First-principles data

formula, space group, case, theory, remark, ΔEf [eV]
Al3Ga2ScN6, Cm, "neutral vacancy on the nitrogen sublattice (site 3 of 6), 36-atom cell, μi = μi(pure element)", DFT-LDA, doubtful: it includes the strain energy of another functional's geometry, 5.52